Calculated properties

YZr<sub>2</sub>Ni<sub>3</sub>Al<sub>3</sub> (Cm, No. 8) was studied in GGA-PBE, where its E<sub>f</sub> equals -0.64 eV atom⁻¹.
Within DFT-LDA, Li<sub>2</sub>SnMoO<sub>6</sub> (R-3, No. 148) is found to have an E<sub>f</sub> of -2.28 eV atom⁻¹.
AlBN<sub>2</sub> (Pmm2, No. 25) was studied in DFT-LDA (remark: doubtful: it includes the strain energy of another functional's geometry), where its E<sub>f</sub> equals -1.12 eV atom⁻¹.
Within DFT-LDA, In<sub>3</sub>Al<sub>4</sub>P<sub>3</sub>As<sub>4</sub> (R3m, No. 160) (remark: doubtful: it includes the strain energy of another functional's geometry) is found to have an E<sub>f</sub> of -0.37 eV atom⁻¹.
Within PET-OMat-S (machine-learned potential), RuNiCu (Fmm2, No. 42) is found to have an E<sub>f</sub> of 0.29 eV atom⁻¹.
Within MACE-MPA-0 (machine-learned potential), Zr<sub>2</sub>CoAuIn (Cmmm, No. 65) is found to have an E<sub>f</sub> of -0.49 eV atom⁻¹.
MgZn<sub>4</sub>O<sub>5</sub> (P6<sub>3</sub>mc, No. 186) was studied in r²SCAN, where its E<sub>f</sub> equals -1.92 eV atom⁻¹.
Cs<sub>2</sub>BaV<sub>4</sub>O<sub>12</sub> (P4/mmm, No. 123) was studied in PBE+U, where its E<sub>f</sub> equals -2.58 eV atom⁻¹.
NaBiSeTe (R3m) was studied in GGA-PBEsol, where its E<sub>f</sub> equals -0.62 eV atom⁻¹.
RbBe<sub>3</sub>NiF<sub>9</sub> (P-6c2, No. 188) was studied in PBE+U, where its E<sub>f</sub> equals -3.27 eV atom⁻¹.
Within GGA-PBE, NiAl<sub>2</sub> (I4/mmm, No. 139) (remark: doubtful: it includes the strain energy of another functional's geometry) is found to have an E<sub>f</sub> of -0.38 eV atom⁻¹.
Within PBE+U, Ca<sub>4</sub>Cr<sub>7</sub>O<sub>16</sub> (Fmm2, No. 42) is found to have an E<sub>f</sub> of -2.33 eV atom⁻¹.
RbSr<sub>3</sub>AsSe<sub>2</sub> (P4/mmm, No. 123) was studied in PET-OMat-S (machine-learned potential), where its E<sub>f</sub> equals -1.29 eV atom⁻¹.
Within GGA-PBE, BaSrF4 (P4/nmm) (remark: doubtful: it includes the strain energy of another functional's geometry) is found to have an E<sub>f</sub> of -3.90 eV atom⁻¹.
Pb<sub>2</sub>TiZrO<sub>6</sub> (Pmm2, No. 25) was studied in MACE-MPA-0 (machine-learned potential) (remark: doubtful: it relaxed to a cell whose proportions differ from the given one's by over 8%), where its E<sub>f</sub> equals -2.52 eV atom⁻¹.
NbMoS4 (P-6m2) was studied in rVV10, where its E<sub>f</sub> equals -1.05 eV atom⁻¹.
LiYTe<sub>2</sub> (R-3m, No. 166) was studied in DFT-LDA, where its E<sub>f</sub> equals -1.37 eV atom⁻¹.
AgCd2GaO4 (P2/m) was studied in GGA-PBEsol, where its E<sub>f</sub> equals -1.01 eV atom⁻¹.
Within PET-MAD-S 1.6 (machine-learned potential), Sn2CSi (P-4m2) is found to have an E<sub>f</sub> of 0.64 eV atom⁻¹.
PtCuAl<sub>2</sub> (P-3m1, No. 164) was studied in GGA-PBE (remark: doubtful: it includes the strain energy of another functional's geometry), where its E<sub>f</sub> equals -0.47 eV atom⁻¹.
RuFe (R-3m, No. 166) was studied in PET-OMat-S (machine-learned potential) (remark: not the ground state), where its E<sub>f</sub> equals 0.17 eV atom⁻¹.
Within GGA-PBE, Sn<sub>2</sub>ZnSe<sub>3</sub> (P-3m1, No. 164) is found to have an E<sub>f</sub> of -0.39 eV atom⁻¹.
Within GGA-PBEsol, K<sub>4</sub>CdAs<sub>2</sub> (R-3m, No. 166) is found to have an E<sub>f</sub> of -0.39 eV atom⁻¹.
Within PET-OMat-S (machine-learned potential), D022 TaAl3 (I4/mmm) is found to have an E<sub>f</sub> of -0.32 eV atom⁻¹. In the lab, it shows a formation enthalpy of -95.3 kJ/mol (298 K, Knudsen effusion mass spectrometry).
Within PBE+U, Rb<sub>4</sub>SrNi<sub>3</sub>F<sub>12</sub> (R-3m, No. 166) is found to have an E<sub>f</sub> of -2.91 eV atom⁻¹.
Zn<sub>2</sub>SSe (P-4m2, No. 115) was studied in MACE-MPA-0 (machine-learned potential), where its E<sub>f</sub> equals -0.76 eV atom⁻¹.
Within GGA-PBE, Ti<sub>3</sub>CoAl<sub>2</sub>C (Fd-3m, No. 227) is found to have an E<sub>f</sub> of -0.64 eV atom⁻¹.
Within GGA-PBE, SnGe2SiO8 (Cmm2) (remark: doubtful: it includes the strain energy of another functional's geometry) is found to have an E<sub>f</sub> of -1.77 eV atom⁻¹.
Within revTPSS, LaInO3 (P3m1) (remark: doubtful: it includes the strain energy of another functional's geometry) is found to have an E<sub>f</sub> of -2.38 eV atom⁻¹.
VNBr (P-3m1, No. 164) was studied in GGA-PBE (remark: doubtful: it includes the strain energy of another functional's geometry), where its E<sub>f</sub> equals -0.40 eV atom⁻¹.
Within GGA-PBEsol, Mo3Sb2 (R-3m) is found to have an E<sub>f</sub> of 0.21 eV atom⁻¹.
Within GGA-PBEsol, GeC<sub>2</sub>O<sub>6</sub> (C222, No. 21) is found to have an E<sub>f</sub> of -1.00 eV atom⁻¹.